Calculated properties

[HSEsol] Sc8Se7N (#69), small pair separation: electronic density of states near the Fermi level (within about 0.4 eV) = 0.454 states/eV per atom
[r²SCAN] SnNi4Sr2Sb3 (#115), neutral Ni_{Sb} (4-fold site), 30-atom host supercell: electronic density of states near the Fermi level (within about 0.4 eV) = 0.658 states/eV per atom
[BEEF-vdW] CuAl2-type dichromium boride, S_{B}, 1 out of 8: electronic density of states near the Fermi level (within about 0.4 eV) = 0.874 states/eV per atom
[WC] paramontroseite vanadium dioxide (#62): electronic density of states near the Fermi level (within about 0.4 eV) = 0.496 states/eV per atom, DOS spin polarization near E_F = 94.30 %, maximum local spin moment = 1.012 μB
[r²SCAN] Sn4Sb3Te (Cmmm), I substituting for Te, 1 in 4: electronic density of states near the Fermi level (within about 0.4 eV) = 0.450 states/eV per atom
[GGA-PBEsol] AlWO4 (#14): electronic density of states near the Fermi level (within about 0.4 eV) = 0.458 states/eV per atom
[rVV10] 6R-tantalum(IV) sulfide, Mg_{Ta} (site 1 of 2), 1 out of 8: electronic density of states near the Fermi level (within about 0.4 eV) = 0.436 states/eV per atom
[r2SCAN+SOC] Ga5Zn2Ti5 (#12), Ta_{Ti} (next to 6 Ga, 2 Ti and 4 Zn), 6.67% Ta doping: electronic density of states near the Fermi level (within about 0.4 eV) = 0.534 states/eV per atom
[DFT-LDA] SnGe4 (#12) (remark: doubtful): electronic density of states near the Fermi level (within about 0.4 eV) = 0.147 states/eV per atom
[GGA-PBEsol] Ti4MoC4N (R-3m), S substituting for N, 1 in 4: electronic density of states near the Fermi level (within about 0.4 eV) = 0.369 states/eV per atom
[GGA-PBEsol] Pt3IrNb4Ca2 (#38): electronic density of states near the Fermi level (within about 0.4 eV) = 0.979 states/eV per atom, Voigt–Reuss–Hill shear modulus = 16.29 GPa, modulus of elasticity (Hill average) = 46.87 GPa, frequency of the highest optical mode at Γ in the computed cell = 247.2 cm-1, ν_H = 0.439, v_L (polycrystal) = 3.867 km s⁻¹
[r²SCAN] HfTa2Nb3N6 (P-6m2): electronic density of states near the Fermi level (within about 0.4 eV) = 0.214 states/eV per atom
[WC] Co4Pt5Cu (P4/mmm), Fe substituting for Co (site 2 of 2), 25% Fe: electronic density of states near the Fermi level (within about 0.4 eV) = 1.007 states/eV per atom, DOS spin polarization near E_F = -47.39 %, total spin moment m_s of the cell = 10.3 μB, maximum local spin moment = 2.945 μB
[MS0] Cr3Ta4 (#191), neutral V_{Ta} (14-fold site), 28-atom host supercell: electronic density of states near the Fermi level (within about 0.4 eV) = 0.849 states/eV per atom
[GGA-PBEsol] CaCs4F5 (#87), neutral V_{F} (next to 2 Ca), 30-atom host supercell: electronic density of states near the Fermi level (within about 0.4 eV) = 0.221 states/eV per atom
[BEEF-vdW] Ba4ZrTa3O12 (R-3m): electronic density of states near the Fermi level (within about 0.4 eV) = 0.178 states/eV per atom
[r2SCAN+rVV10] VMnRbBr6 (#149), neutral v_{Br}, 27-atom host supercell (remark: doubtful: the cells may be in different spin or electronic states, so their differences needn't come from the stated change): electronic density of states near the Fermi level (within about 0.4 eV) = 0.210 states/eV per atom
[DFT-LDA] Na2MgIrO4 (P2/m), N substituting for O (6-fold site), 1 in 16: electronic density of states near the Fermi level (within about 0.4 eV) = 0.433 states/eV per atom, DOS spin polarization near E_F = 2.22 %, total spin moment m_s of the cell = 2.138 μB, maximum local spin moment = 0.595 μB
[r2SCAN+D3(BJ)-ATM] AlAg5 (#123), neutral Al_{Ag} (site 3 of 3), 24-atom host supercell: electronic density of states near the Fermi level (within about 0.4 eV) = 0.244 states/eV per atom
[GGA-PBEsol] YSc4Ni5 (P4/mmm): electronic density of states near the Fermi level (within about 0.4 eV) = 0.687 states/eV per atom
[GGA-PBEsol] Pt2RuNb (#123), Cu_{Pt}, 12.5% Cu doping: electronic density of states near the Fermi level (within about 0.4 eV) = 0.519 states/eV per atom
[vdW-DF-cx] InBi (P4/nmm): electronic density of states near the Fermi level (within about 0.4 eV) = 0.354 states/eV per atom
[MS-PBEl] TlLi2 (#63), Ag_{Tl}, 1 out of 12: electronic density of states near the Fermi level (within about 0.4 eV) = 0.291 states/eV per atom
[GGA-PBEsol] InCr4NiSe8 (I-4m2) (remark: doubtful): electronic density of states near the Fermi level (within about 0.4 eV) = 0.413 states/eV per atom, DOS spin polarization near E_F = 67.64 %, maximum local spin moment = 2.843 μB